Computed values

Compound, Space group, Theory, Result
monoclinic potassium dihydrogen phosphate, Cc, r2SCAN, electron density of states mass 0.53 m_e; effective density of conduction states at 300 K 9.7e+18 per cm³; distance to the next conduction band 0.60 eV; hole mass 40 m_e; hole density of states mass 18 m_e; effective density of valence states at 300 K 1.9e+21 per cm³
monoclinic Zr2Ir2SbAs, Pm, r2SCAN, electron density of states mass 0.22 m_e; effective density of conduction states at 300 K 2.6e+18 per cm³; distance to the next conduction band 0.58 eV; hole mass 0.57 m_e; hole density of states mass 1.8 m_e; effective density of valence states at 300 K 6e+19 per cm³
tetragonal BiMnPa2O8, I-4, r2SCAN, electron density of states mass 8.5 m_e; effective density of conduction states at 300 K 6.2e+20 per cm³; distance to the next conduction band of its spin 1.51 eV; distance to the conduction bottom of the other spin 1.56 eV; hole mass 1.6 m_e; hole density of states mass 1.5 m_e
triclinic C15H14Cl2, P-1, r2SCAN+rVV10, electron density of states mass 6.6 m_e; effective density of conduction states at 300 K 4.2e+20 per cm³; distance to the next conduction band 0.01 eV; hole mass 13 m_e; hole density of states mass 14 m_e; effective density of valence states at 300 K 1.3e+21 per cm³
tetragonal Mg2SiS4, I-42m, r2SCAN, electron density of states mass 1.1 m_e; effective density of conduction states at 300 K 2.9e+19 per cm³; distance to the next conduction band 0.21 eV; hole mass 2.1 m_e; hole density of states mass 5.9 m_e; effective density of valence states at 300 K 3.6e+20 per cm³
tetragonal NaMnAs, P4/nmm, r2SCAN, electron density of states mass 2.6 m_e; effective density of conduction states at 300 K 1.1e+20 per cm³; distance to the next conduction band of its spin 0.00 eV; hole mass 0.69 m_e; hole density of states mass 2.6 m_e; effective density of valence states at 300 K 1e+20 per cm³
rhombohedral CsYBe2F8, R32, r2SCAN, electron density of states mass 0.71 m_e; effective density of conduction states at 300 K 1.5e+19 per cm³; distance to the next conduction band 0.92 eV; hole mass 21 m_e; hole density of states mass 29 m_e; effective density of valence states at 300 K 3.9e+21 per cm³
trigonal AgZnFeF6, P-31c, r2SCAN+U, electron density of states mass 47 m_e; effective density of conduction states at 300 K 8.2e+21 per cm³; distance to the next conduction band of its spin 0.00 eV; hole mass 8.8 m_e; hole density of states mass 15 m_e; effective density of valence states at 300 K 1.5e+21 per cm³
trigonal Ba3OS2, P-3m1, r2SCAN+rVV10, electron density of states mass 1.1 m_e; effective density of conduction states at 300 K 3e+19 per cm³; distance to the next conduction band 1.50 eV; hole mass 1.1 m_e; hole density of states mass 2.3 m_e; effective density of valence states at 300 K 9e+19 per cm³
cubic Cs4CaGe3Br12, Im-3m, r2SCAN+rVV10, electron density of states mass 1.5 m_e; effective density of conduction states at 300 K 4.8e+19 per cm³; distance to the next conduction band 0.00 eV; hole mass 0.24 m_e; hole density of states mass 0.22 m_e; effective density of valence states at 300 K 2.6e+18 per cm³
(NO)(BrF4), I4cm, r2SCAN+rVV10, electron density of states mass 5.3 m_e; effective density of conduction states at 300 K 3.1e+20 per cm³; distance to the next conduction band 0.00 eV; hole mass 11 m_e; hole density of states mass 20 m_e; effective density of valence states at 300 K 2.2e+21 per cm³
monoclinic C2H4N4O, P21/c, r2SCAN+rVV10, electron density of states mass 7.1 m_e; effective density of conduction states at 300 K 4.7e+20 per cm³; distance to the next conduction band 0.00 eV; hole mass 9.1 m_e; hole density of states mass 10 m_e; effective density of valence states at 300 K 8.5e+20 per cm³
monoclinic aluminum telluride, Cc, r2SCAN+rVV10, electron density of states mass 3.2 m_e; effective density of conduction states at 300 K 1.4e+20 per cm³; distance to the next conduction band 0.03 eV; hole mass 0.90 m_e; hole density of states mass 1.9 m_e; effective density of valence states at 300 K 6.7e+19 per cm³
monoclinic P2Te2O9, Cc, r2SCAN, electron density of states mass 5.5 m_e; effective density of conduction states at 300 K 3.3e+20 per cm³; distance to the next conduction band 0.00 eV; hole mass 3.4 m_e; hole density of states mass 3.5 m_e; effective density of valence states at 300 K 1.6e+20 per cm³
triclinic C12H13B2N, P-1, r2SCAN+rVV10, electron density of states mass 6.9 m_e; effective density of conduction states at 300 K 4.5e+20 per cm³; distance to the next conduction band 0.02 eV; hole mass 4.3 m_e; hole density of states mass 5.7 m_e; effective density of valence states at 300 K 3.4e+20 per cm³
triclinic C10H14Cl2N8O3, P-1, r2SCAN+rVV10, electron density of states mass 6.1 m_e; effective density of conduction states at 300 K 3.8e+20 per cm³; distance to the next conduction band 0.22 eV; hole mass 8.7 m_e; hole density of states mass 9.0 m_e; effective density of valence states at 300 K 6.8e+20 per cm³
orthorhombic NaMnPdO4, Imma, r2SCAN+U, electron density of states mass 0.96 m_e; effective density of conduction states at 300 K 2.4e+19 per cm³; distance to the next conduction band of its spin 0.50 eV; hole mass 2.6 m_e; hole density of states mass 4.0 m_e; effective density of valence states at 300 K 2e+20 per cm³
rhombohedral Na3Li(NO3)4, R32, r2SCAN, electron density of states mass 2.2 m_e; effective density of conduction states at 300 K 8.1e+19 per cm³; distance to the next conduction band 0.63 eV; hole mass 13 m_e; hole density of states mass 30 m_e; effective density of valence states at 300 K 4.1e+21 per cm³
orthorhombic Ag2PdCl6, Pnnm, r2SCAN, electron density of states mass 8.2 m_e; effective density of conduction states at 300 K 5.9e+20 per cm³; distance to the next conduction band 0.00 eV; hole mass 2.7 m_e; hole density of states mass 7.9 m_e; effective density of valence states at 300 K 5.6e+20 per cm³
orthorhombic SrNb6O16, Amm2, r2SCAN, electron density of states mass 1.1 m_e; effective density of conduction states at 300 K 2.9e+19 per cm³; distance to the next conduction band 0.12 eV; hole mass 2.9 m_e; hole density of states mass 4.8 m_e; effective density of valence states at 300 K 2.7e+20 per cm³
KGaGeO4, P31c, r2SCAN, electron density of states mass 0.42 m_e; effective density of conduction states at 300 K 6.7e+18 per cm³; distance to the next conduction band 1.57 eV; hole mass 4.5 m_e; hole density of states mass 8.4 m_e; effective density of valence states at 300 K 6.1e+20 per cm³
orthorhombic lanthanum oxycarbonate, Ama2, r2SCAN, electron density of states mass 2.5 m_e; effective density of conduction states at 300 K 9.8e+19 per cm³; distance to the next conduction band 0.00 eV; hole mass 2.6 m_e; hole density of states mass 4.5 m_e; effective density of valence states at 300 K 2.4e+20 per cm³
cubic TiCoRuAl, F-43m, r2SCAN, electron density of states mass 3.9 m_e; effective density of conduction states at 300 K 1.9e+20 per cm³; distance to the next conduction band 0.00 eV; hole mass 0.28 m_e; hole density of states mass 0.81 m_e; effective density of valence states at 300 K 1.8e+19 per cm³
trigonal LaPtI, P-3m1, r2SCAN+rVV10, electron density of states mass 7.7 m_e; effective density of conduction states at 300 K 5.4e+20 per cm³; distance to the next conduction band 0.05 eV; hole mass 1.1 m_e; hole density of states mass 1.4 m_e; effective density of valence states at 300 K 4.2e+19 per cm³
trigonal RbTlRhCl6, P312, r2SCAN+rVV10, electron density of states mass 9.1 m_e; effective density of conduction states at 300 K 6.9e+20 per cm³; distance to the next conduction band of its spin 0.98 eV; hole density of states mass 19 m_e; effective density of valence states at 300 K 2.1e+21 per cm³; distance to the next valence band of its spin 0.90 eV
Li3Cu3MnO8, R-3m, r2SCAN, electron density of states mass 4.0 m_e; effective density of conduction states at 300 K 2e+20 per cm³; distance to the next conduction band of its spin 0.12 eV; hole mass 3.4 m_e; hole density of states mass 7.7 m_e; effective density of valence states at 300 K 5.4e+20 per cm³
orthorhombic cesium carbonate, Pnma, r2SCAN, electron density of states mass 0.58 m_e; effective density of conduction states at 300 K 1.1e+19 per cm³; distance to the next conduction band 0.69 eV; hole mass 14 m_e; hole density of states mass 12 m_e; effective density of valence states at 300 K 1.1e+21 per cm³
YbPuO4, R-3m, r2SCAN, electron density of states mass 9.8 m_e; effective density of conduction states at 300 K 7.7e+20 per cm³; distance to the next conduction band of its spin 0.65 eV; distance to the conduction bottom of the other spin 1.49 eV; hole mass 2.0 m_e; hole density of states mass 2.2 m_e
triclinic Zn2(HPO3)2·5H2O, P-1, r2SCAN, electron density of states mass 1.1 m_e; effective density of conduction states at 300 K 3e+19 per cm³; distance to the next conduction band 0.65 eV; hole mass 15 m_e; hole density of states mass 9.5 m_e; effective density of valence states at 300 K 7.3e+20 per cm³
monoclinic C18H8O2S2, P21/c, r2SCAN+rVV10, electron density of states mass 2.9 m_e; effective density of conduction states at 300 K 1.3e+20 per cm³; distance to the next conduction band 0.00 eV; hole mass 1.6 m_e; hole density of states mass 2.8 m_e; effective density of valence states at 300 K 1.2e+20 per cm³
cubic Cs2KDyCl6, Fm-3m, r2SCAN+rVV10, electron density of states mass 3.6 m_e; effective density of conduction states at 300 K 1.7e+20 per cm³; distance to the next conduction band 0.00 eV; hole mass 3.1 m_e; hole density of states mass 11 m_e; effective density of valence states at 300 K 8.6e+20 per cm³
hexagonal Fe(BF4)3, P63/m, r2SCAN+U+rVV10, electron density of states mass 38 m_e; effective density of conduction states at 300 K 5.9e+21 per cm³; distance to the next conduction band of its spin 0.00 eV; hole mass 32 m_e; hole density of states mass 13 m_e; effective density of valence states at 300 K 1.1e+21 per cm³